Calculated properties

Calculations on the reaction SiH2Cl2(g) → SiH2Cl* + Cl* (dissociative adsorption) at the two atoms of one dimer (bare Ge and bare Ge) on otherwise H-covered Si0.75Ge0.25(001)-2×1, strained to the lattice of Si (−1.0%) (2.36 nm² cell) with transition-state theory on RPBE//r2SCAN+rVV10 (remark: r2SCAN+rVV10 missed its lab check on barriers; one random arrangement of the alloy) yield a lg(r/s⁻¹) per free surface site, gas → TS, 1 Torr, 400 °C of -3.6, a lg(r/s⁻¹) per free surface site, gas → TS, 1 Torr, 600 °C of -2.4, a lg(r/s⁻¹) per free surface site, gas → TS, 1 Torr, 800 °C of -1.6 and a lg(r/s⁻¹) per free surface site, gas → TS, 1 Torr, 1000 °C of -1.1.
Calculations on an In atom (bonded to 6 O at 2.11 to 2.32 Å) in am-In$_{2}$O$_{3}$ (pristine, quenched model 2) with LAK on r2SCAN geometries (remark: such values missed their lab check, which had only other elements; a learned potential made the glass) yield a ¹¹⁵In quadrupolar coupling constant C_Q of 245 MHz.
Calculations on gaseous ZnEt2(SMe2) (name: (dimethyl sulfide)diethylzinc) with r2SCAN-D4//ωB97X-D3(BJ) (remark: not checked against measurements) yield a vertical ionization potential of 7.66 eV and an adiabatic ionization energy (AIE) of 6.89 eV.
Calculations on the gas-phase dissociative electron attachment e⁻ + MoCpMe → MoMe + Cp⁻ with B2GP-PLYP-D3(BJ)//ωB97X-D3(BJ) (remark: not checked against measurements) yield a 0 K thermochemical threshold energy of 1.70 eV.
With PBE0-D3(BJ), we obtain for the gas-phase reaction CH3CH(CH3)CHC(CH3)CH3 → Hdmpd + H2 (Hdmpd: 2,4-dimethyl-1,3-pentadiene) (remark: the same calculation in ωB97M-V missed its lab check on main-group barriers) a transition-state enthalpy relative to reactants at 298 K, one step of 254.5 kJ/mol and an activation entropy ΔS‡ at 298 K, 1 bar, one step of -7 J/(mol K).
Calculations on N_O in a-InGaZnO$_{4}$ (cooling rate 270 K/ps) (in place of an O atom that was bonded to two Zn (1.87, 1.98 Å) and two In (2.08, 2.22 Å)) with HSE (remark: a learned potential made the glass; not checked against measurements, and a related check on crystals missed; the RPA puts such levels lower in energy; one site in one model; includes a lasting rearrangement of the glass) yield a (+1/-1) thermodynamic transition level below the conduction band edge of 0.69 eV.
Calculations on gaseous AlCl(OiPr) (name: chloro(isopropoxo)aluminium) with ωB97M-V//ωB97X-D3(BJ) yield a cation relaxation energy (E$_{rearranged}$ − E$_{neutral}$ geometry) of -1.32 eV and an E(anion, optimized) − E(anion, neutral geometry) of -0.59 eV.
With r²SCAN, we obtain for an O atom (bonded to 3 Zn; 2.89 Å from the defect) at an O vacancy (charge 0; the missing O was bonded to 1 Ga and 3 Zn; nearest metals Zn at 1.5 Å, Ga at 1.5 Å, Zn at 2.0 Å, Zn at 2.3 Å and Zn at 3.4 Å) in amorphous In-Ga-Zn oxide (In:Ga:Zn = 1:3:6) (remark: such values missed their lab check; a learned potential made the glass) an oxygen-17 quadrupolar coupling C_Q of 2.83 MHz and a η$_{Q}$ of 0.49.